Simulation summary

At the DFT (PBEsol) level, ordered Sn0.75Ge0.25O2 [No. 115] (+2% (110) biaxial strain, out-of-plane dimension fixed) shows a min. optical phonon freq. at Γ (imag. as negative) of 47.56 1/cm.
At the PET-OMat-S (machine-learned potential) level, Ag2Rh5 [No. 139] shows a min. optical phonon freq. at Γ (imag. as negative) of 63.39 1/cm.
According to DFT (PBEsol), CdMg3ZnS2Te3 [No. 8] ((001) plane strained biaxially by -0.8%) has a min. optical phonon freq. at Γ (imag. as negative) of 38.22 1/cm.
At the rigid-ion Morse (force field) level, Ti3SnO8 [P-43m] shows a min. optical phonon freq. at Γ (imag. as negative) of -311.5 1/cm.
According to DFT (PBEsol), CsNa2Au3Bi2 [No. 166] (remark: doubtful: it relaxed to a cell whose proportions differ from the given one's by over 8%) has a min. optical phonon freq. at Γ (imag. as negative) of 39.14 1/cm.
According to DFT (r2SCAN), Sr3STe2 [I4/mmm] has a min. optical phonon freq. at Γ (imag. as negative) of 46.23 1/cm, a directionally averaged lattice thermal conductivity κ_L at 300 K of 3.270 W/(m K), a 300 K lattice thermal conductivity (LTC) transverse to the c axis of 3.879 W/(m K) and an average lattice thermal conductivity of the isotopically pure crystal at 300 K of 3.315 W/(m K).
At the DFT (r2SCAN) level, Sr2Hf3O8 [No. 12] shows a min. optical phonon freq. at Γ (imag. as negative) of 88.63 1/cm, an average ε_∞ of 3.534 and a direction-averaged n(0) of 1.880.
At the DFT (PBEsol) level, LuMo5 [No. 123] (+0.5% [100] uniaxial strain) shows a min. optical phonon freq. at Γ (imag. as negative) of 71.66 1/cm.